DFT results

Zn-Mo codoped zincblende AlN with 12.5% and 4.17% of the cations replaced, respectively, stress-free, one quasi-random Al40Zn6Mo2N48 cell | r2SCAN+rVV10 | cell volume normalized per cation site: 21.45 Å³
tetragonal (P42/nmc) HfO2 with Al on 12.5% of the cation sites and compensating vacancies on 3.12% of the O sites, clamped to the polar phase's (001) plane at -2% biaxial strain, in its own lowest orientation, one quasi-random Hf28Al4O62 cell | r2SCAN+rVV10 (remark: the tetragonal cell is distorted, and is tetragonal only on average) | cell volume normalized per cation site: 32.71 Å³ | σ$_{∥}$ (mean in-plane stress, tensile positive): -2.3 GPa